| Crystal | Symmetry | Case | Functional | Remark | Result |
|---|---|---|---|---|---|
| InS | Fm$\bar{3}$m, No. 225 | - | HSE06+D3(BJ) | - | density of states within about 0.2 eV of the Fermi energy 0.418 states/eV per atom; mean carrier speed at the Fermi energy 8.913 10⁵ m/s |
| Tl3SO4F | P-43m | - | vdW-DF3-opt2 | - | cell volume per atom 19.3 A^3/atom |
| Pt$_2$CoNiCu$_2$Al$_4$ | Cm, No. 8 | - | r²SCAN | - | density of states within about 0.4 eV of the Fermi energy 0.544 states/eV per atom; highest Γ-point phonon frequency of the simulation cell 401.8 cm^-1; mixing enthalpy with respect to P3m1 PtNiCuAl$_2$ and P3m1 PtCoCuAl$_2$ 0.478 meV atom⁻¹ |
| ordered ZnAl$_{0.25}$Ga$_{0.75}$PO | P1, No. 1 | - | r²SCAN | - | theoretical density 4.560 g/cm^3; avg. NN distance r$_{NN}$ 2.044 Å; lattice constant a 5.857 Å; b 6.088 Å; c lattice constant 7.001 Å; average distance from Ga to the nearest atom 1.936 Å |
| Sn2GeSiO8 | C2/m | - | BEEF-vdW | - | ΔE$_f$ -1.80 eV atom⁻¹ |
| RbTaOI4 | C2 | - | rVV10 | doubtful | m$_e$* 1.24 m_0 |
| WGeSi | Fdd2, No. 43 | - | vdW-DF-C09 | - | density of states within about 0.2 eV of the Fermi energy 0.403 states/eV per atom |
| LuSbS | I4/mmm, No. 139 | - | HSE | - | frequency of the lowest Γ-point optical mode (negative values denote imaginary frequencies) -146.9 cm^-1 |
| NdRhIn$_2$ | Cmcm, No. 63 | - | SevenNet-l3i5 (machine-learned potential) | - | ΔE$_f$ -0.63 eV atom⁻¹ |
| MgPb4Te3SSe | Cm | - | r²SCAN | - | cell volume per atom 30.4 A^3/atom |
| NbWS$_4$ | P2/m, No. 10 | - | BEEF-vdW | - | density of states within about 0.2 eV of the Fermi energy 0.538 states/eV per atom |
| BaB$_2$TiO$_6$ | R$\bar{3}$, No. 148 | on the lattice of BaB2HfO6 | WC | - | calculated direct band gap 2.145 eV |